DFT-r2SCAN predicts that a neutral Mn vacancy (next to 4 As and 4 Mn) in Mn2FeAs (space group F-43m) (32-atom cell, from the pure elements) (remark: doubtful: the cells may be in different spin or electronic states, so their differences needn't come from the stated change) has an E_f of -3.59 eV.

DFT-PBEsol predicts that the Au_{Ag} defect in AgCo7 (space group P1) (1/4 substitution) has a density of states N(E) averaged over approximately E_F ± 0.4 eV of 0.991 states/eV per atom, a spin polarization ratio near the Fermi energy of -60.49 %, a total magnetic moment per cell of 44.93 Bohr magnetons and a largest atomic spin magnetic moment of 1.669 Bohr magnetons.

DFT-PBEsol predicts that the Al3Cu4Ir3 (100) surface (space group P2/m) (11.3 Å thick) has a WF of 4.66 eV.

PET-OMAD-S (machine-learned potential) predicts that a neutral Ir vacancy in Ta2IrB2 (space group P4/mbm) (30-atom cell, from the pure elements) has an E_f of 3.02 eV.

MS-PBEl gives ordered CaAl1.5Ga2.5 (space group C222) a density of states N(E) averaged over approximately E_F ± 0.4 eV of 0.292 states/eV per atom.

RPA@r²SCAN gives Fe3CaO4 (space group Pm-3m) a formation energy of -1.76 eV per atom.

DD-RSH-CAM predicts that Hf substituting for Y in YAG (Y3Al5O12) (space group Ia-3d) (1 in 12) has a calculated widest DOS gap near the Fermi level E_F of 5.591 eV, a calculated HOMO-LUMO energy gap ΔE_HL of 2.542 eV, a total magnetic moment per cell of 1 Bohr magnetons and a largest atomic spin magnetic moment of 0.601 Bohr magnetons. When undoped Y3Al5O12 (garnet, Ia-3d) is measured, the optical gap is 6.2 eV (approximate, ultraviolet absorption).

DFT-PBEsol gives a neutral N interstitial in RuGa2Al6 (space group P31m) (27-atom cell) a density of states N(E) averaged over approximately E_F ± 0.4 eV of 0.308 states/eV per atom.

DFT-r2SCAN predicts that the Ta_{V} defect in VNb2O6 (space group P42/mnm) (1/4 substitution) (remark: not the ground state; doubtful) has a density of states N(E) averaged over approximately E_F ± 0.4 eV of 0.330 states/eV per atom, a spin polarization ratio near the Fermi energy of 27.69 % and a total magnetic moment per cell of 7.821 Bohr magnetons.

DFT-r2SCAN gives V substituting for In in Nb3In (space group Pm-3n) (25% V) a density of states N(E) averaged over approximately E_F ± 0.4 eV of 1.019 states/eV per atom.

r²SCAN+D3(BJ) gives Ga3AlB4N8 (space group Pm) a lattice parameter along the a axis of 4.448 Å, a cell parameter along the b axis of 2.707 Å, a length of lattice vector c of 11.55 Å and a conventional unit-cell parameter β of 96.48 deg.

DFT-HSE06 predicts that corundum-type In2O3 (space group R-3c) has a calculated energy band gap of 2.78 eV. In the lab, it shows a band gap of 3.0 eV (corundum type, approximate).

r²SCAN+D4 predicts that the Si_{P} defect (site 3 of 4) in ordered InP0.5As0.5 (space group P3m1) (1/12 substitution) (remark: doubtful) has a total magnetic moment per cell of 0.234 Bohr magnetons and a largest atomic spin magnetic moment of 0.032 Bohr magnetons.

DFT-HSE06 predicts that TiNiSi-type SnPdLa has a calculated energy band gap of 0.00 eV.

MACE-MPA-0 (machine-learned potential) predicts that the Ge_{Si} defect (next to 9 Si, 4 Ti and 1 W) in WTi3Si8 (space group C222) (1/16 substitution) has a substitutional energy of 0.43 eV.

r²SCAN-L gives the Sb_{Te} defect (site 2 of 2) in Pt3Se4Te2 (space group R3) (1/8 substitution) a density of states N(E) averaged over approximately E_F ± 0.4 eV of 0.284 states/eV per atom.

DFT (LDA) gives PdNi4Cu2 (space group Cm) (remark: doubtful: it includes the strain energy of another functional's geometry) an enthalpy of mixing ΔH_mix from the C2/m end members Cu2Pd5 and Cu2Ni5 of 28.37 meV per atom.

r²SCAN+SOC gives the v_{Mg}^0 defect in ScY2MgC (space group P4/mmm) (supercell of 40 atoms) a density of states N(E) averaged over approximately E_F ± 0.4 eV of 0.742 states/eV per atom.

DFT-HSE06 gives the Ga_{Sc} defect in Sc6TeO12 (space group R-3) (1/12 substitution) a calculated widest DOS gap near the Fermi level E_F of 5.400 eV and a calculated HOMO-LUMO energy gap ΔE_HL of 5.400 eV.

N12 gives the Al2Ag2Y (110) surface (space group P4/nmm) (4.2 Å thick) (remark: doubtful) a density of states N(E) averaged over approximately E_F ± 0.2 eV of 0.909 states/eV per atom.

r²SCAN+D3(BJ) predicts that the Se_{O} defect in wurtzite ZnO (space group P63mc) (1/24 substitution) has a substitutional energy of 2.79 eV.

PET-OMat-S (machine-learned potential) gives Mn4Co3Ni (space group I4/mmm) a volume per atom of 11.8 Å3/atom.

DFT-PBEsol predicts that ordered NaTaSe1.5Te0.5 (space group Cm) (remark: doubtful) has an electron band mass of 0.46 m_e.

DFT-HSE06 predicts that the Ti4MgO8 (001) surface (space group F-43m) (8.4 Å thick) has a density of states N(E) averaged over approximately E_F ± 0.2 eV of 0.245 states/eV per atom.

PET-OMat-S (machine-learned potential) gives the Zn2NiFe (110) surface (space group P4/mmm) (3.7 Å thick) a surface energy γ of 1.47 J/m^2.

DFT-r2SCAN predicts that Sn2AuPdLa (space group P-1) has a density of states N(E) averaged over approximately E_F ± 0.4 eV of 0.412 states/eV per atom.

DFT-r2SCAN predicts that the Nb5Ta4 (10-10) surface (space group P-3m1) (16.1 Å thick) has an average nearest-neighbour interatomic distance of 2.748 Å, a film thickness (nucleus to nucleus) of 14.59 Å and a shortest interatomic contact of 2.554 Å.

WC predicts that the SnPbS2 (010) surface (space group C2/m) (4.1 Å thick) has an electron affinity of 3.20 eV.

DFT-PBEsol predicts that a neutral Te vacancy in MgTe (space group Imm2) (under +0.5% of biaxial strain in the (110) plane, 32-atom cell) has a mean radial shift ⟨Δr⟩ of the defect's first neighbours (negative if inward) of -0.392 Å and a maximum host-atom displacement of 0.418 Å.

DFT-r2SCAN predicts that the Sc3AsTe (100) surface (space group P21/m) (19.2 Å thick) has an average nearest-neighbour interatomic distance of 2.785 Å, a film thickness (nucleus to nucleus) of 18.31 Å and a shortest interatomic contact of 2.672 Å.

DFT-PBEsol gives the (110) surface of GaAlGe (space group F-43m) (8.8 Å film) (remark: doubtful) a WF of 4.40 eV.

DFT-HSE06 predicts that the Hf_{Rh}^0 defect in In3Rh2Hf3 (space group P31m) (48-atom simulation cell, with respect to the elemental phases) (remark: doubtful: it includes the strain energy of another functional's geometry) has an E_f of 4.30 eV.